DFT results

formula, case, functional, remark, infrared band strength per cell for out-of-plane polarisation [km/mol]
a-SiO₂ (4.1 OH/nm²), "band of the skeletal bend at CH bonded to two C and Ru (mixed with the bend of CH bonded to two C and Ru; skeletal bend at Ru bonded to five C and two O; one mode per cell) at the reacting site before the step O-H* + O-Ru(C5H5)* → (O)2Ru* + CpH (earlier: RuCp2 binds at O-H and loses Cp as CpH), computational cell 1.5 nm² in area", rev-vdW-DF2, "not checked against measurements; one small patch, and a learned potential made the glass", 0.1